{"formula": "initially bare Mo(110), then modified (added Cl: 3.6 per nm²)", "case": "recoil ejection of MoCl from the surface, kick along the outward normal to the group MoCl as a whole with ligands that it shared with its neighbours, which has 10 Mo-Mo and 2 Cl-Mo bonds to the surface and whose Mo lies 1.92 Å below the highest atom, 0.84 nm² cell at 0 K", "xc": "r²SCAN", "average Mo–Mo bond distance to the substrate before the kick [Å]": 2.87, "⟨d(Cl-Mo)⟩ to the surface before the kick [Å]": 2.56, "intragroup Mo-Cl bond length before the kick [Å]": 2.58, "total Bader charge of the group before recoil [e]": -0.50, "net Bader charge of the kicked molybdenum atom prior to recoil [e]": 0.12, "mean partial charge from Bader analysis on the molybdenum attached to it before momentum transfer [e]": 0.08}